Calculated properties

Calculations on CsPrCdSe3 (Cmcm) (-1% biaxial strain in the (001) plane) with DFT (PBEsol) yield a DOS near EF (about ±0.4 eV) of 0.938 states/eV per atom, an electron spin polarization in an energy window around EF of 99.99 %, a maximum local spin moment of 2.032 μB and a mean in-plane stress σ∥ (positive = tensile) of -0.543 GPa. Calculations on Au4B (R-3m, no. 166) with optB88-vdW yield a DOS near EF (about ±0.2 eV) of 0.338 states/eV per atom. Calculations on TiNi2Pt (P4/mmm, no. 123) ((001)-plane biaxial strain: +1.5%) with DFT (PBEsol) yield an average vF of 1.941 10⁵ m/s, a strain energy per atom of 5.672 meV/atom and a mean in-plane stress σ∥ (positive = tensile) of 4.828 GPa. With r2SCAN meta-GGA, we obtain for ordered SnS0.4Se0.6 (I4/mmm, no. 139) an average volume per atom of 26.2 A^3/atom. With rev-vdW-DF2, we obtain for Pb2HgO2Cl2 (C2/m) (+1.2% biaxial strain in the (010) plane) a lowest photon energy hν with α ≥ 10 μm⁻¹ of 3.097 eV, a reflectivity at 589 nm of 19.76 %, a n(589 nm) of 2.600, a k (589 nm) of 0.000, a n(193 nm) of 2.194 and a k (193 nm) of 1.655. With DFT (PBEsol), we obtain for SrIr2P2 (I4/mmm, no. 139) (uniaxial [110] strain of +3%, laterally clamped) a computed band-gap energy of 0.00 eV. Calculations on Fe3B (Pnma, no. 62) (+1% [001] uniaxial strain) with PBEsol+DMFT yield a computed band-gap energy of 0.00 eV. Calculations on Pd4Cd5 (C2/m, no. 12) with PET-MAD-S 1.6 (machine-learned potential) yield a softest optical mode frequency at q = 0 (negative if unstable) of 61.46 cm^-1. Calculations on LiAgSr2Te2F2 (P-4m2, no. 115) with DFT (PBEsol) yield an elastic stiffness coefficient c13 of 36.98 GPa, an elastic stiffness coefficient c33 of 59.17 GPa, an elastic stiffness coefficient c44 of 29.36 GPa, a Poisson's ratio (Hill) of 0.284, an aggregate compressional wave velocity VP of 3.819 km/s and a polycrystalline transverse sound velocity of 2.096 km/s. With rev-vdW-DF2, we obtain for In2GaTe2S (P4mm) a reflectivity at 589 nm of 38.84 %, a n(589 nm) of 3.367, a k (589 nm) of 1.718, a n(193 nm) of 0.902 and a k (193 nm) of 1.948. Calculations on Sc2Se3 (Fddd) (+3% uniaxial strain along [001]) with r2SCAN meta-GGA yield a hole effective mass mh* harmonically averaged over directions of 0.367 mₑ, a strain energy per atom of 5.939 meV/atom and a uniaxial stress σ (positive in tension) of 2.652 GPa. Calculations on MnAg2Sn (Fm-3m, no. 225) (in the MnPd2Sn lattice) with PBEsol+DMFT yield a largest persistent d-electron local moment in the paramagnet of 3.629 μB and a max. d-shell μ_inst of 3.724 μB. With HSE06 hybrid DFT, we obtain for Pb2Sn4BeCdTe8 (Fmmm, no. 69) a computed band-gap energy of 0.00 eV. With mTASK, we obtain for CmCl3 (P63/m, no. 176) a total magnetic moment per atom of 1.75 μ_B/atom. Calculations on Ga5AlN3As3 (P3m1) with PET-MAD-S 1.6 (machine-learned potential) yield an average volume per atom of 16.5 A^3/atom. With HLE17, we obtain for dry ice (CO2) (pressure: 2 GPa) (remark: doubtful) an electron effective mass m* of 6.89 mₑ. With HSE06 hybrid DFT, we obtain for TaRuCoAl (Pmmm, no. 47) (in the TaRuCoCu lattice) (remark: doubtful: a missing or small moment may come from starting with too little spin, or none) a DOS near EF (about ±0.2 eV) of 0.360 states/eV per atom and a maximum local spin moment of 0.118 μB. With MS-PBEl, we obtain for Nb2Cu3 (P4/nmm, no. 129) (remark: doubtful) a reflectivity at 589 nm of 56.94 %, a n(589 nm) of 2.708 and a k (589 nm) of 3.377. Calculations on C4H6N6O3 (C2/c, no. 15) ((001)-plane biaxial strain: +1.2%) with HISS yield a computed band-gap energy of 4.05 eV. Calculations on Na2FeBr4 (Cmmm, no. 65) (120° spiral magnetic order) with BLYP yield a maximum local spin moment of 3.441 μB. With r2SCAN+rVV10, we obtain for PbSiO3 (Pmmn, no. 59) (in the PbCO3 lattice) an average distance from each atom to its closest neighbor of 1.705 angstrom and a ⟨dNN⟩ (Si site, 3-fold coordination) of 1.557 angstrom. Calculations on Cr3Ge (Fm-3m, no. 225) with HSE06 hybrid DFT yield a total magnetic moment per atom of 0.50 μ_B/atom. With PET-OMAD-S (machine-learned potential), we obtain for LiNbIrAl (F-43m, no. 216) a softest optical mode frequency at q = 0 (negative if unstable) of 181.4 cm^-1. Calculations on CS14 (R-3m, no. 166) with DD-RSH-CAM yield a computed band-gap energy of 4.71 eV. Calculations on BaMgAg2Ta2O8 (P-3, no. 147) with DFT (PBEsol) yield an electron effective mass m* of 0.52 mₑ. Calculations on CuAl (Pm-3m, no. 221) (in the NiAl lattice) with r2SCAN meta-GGA yield an average distance from each atom to its closest neighbor of 2.479 angstrom and a ⟨dNN⟩ (Cu site, 8-fold coordination) of 2.479 angstrom. With r2SCAN meta-GGA, we obtain for LiCa4TaNb2O12 (I4/mmm) (remark: doubtful) a hole effective mass mh* harmonically averaged over directions of 1.315 mₑ. Calculations on In2Ga3As2Sb3 (R3m) with GAM yield an average volume per atom of 31.5 A^3/atom. Calculations on PdCu2Zn2 (R-3m, no. 166) with r2SCAN meta-GGA yield a reflectivity at 589 nm of 77.49 %, a n(589 nm) of 0.987, a k (589 nm) of 3.687, a n(193 nm) of 1.217 and a k (193 nm) of 1.630. Calculations on Zr6GeBi2 (P-6) with r2SCAN meta-GGA yield a DOS near EF (about ±0.4 eV) of 0.628 states/eV per atom and a ΔE relative to the P-62m ordered structure (50% unlike pairs) of 102.3 meV/atom. With HSE06 hybrid DFT, we obtain for Pb7SiC4 (P3m1, no. 156) (pressure: 8 GPa) a computed band-gap energy of 0.00 eV. With vdW-DF2, we obtain for ordered Zr0.5Hf0.5WC2 (C2/m, no. 12) (in the ZrW2TaC4 lattice) a DOS near EF (about ±0.2 eV) of 0.317 states/eV per atom.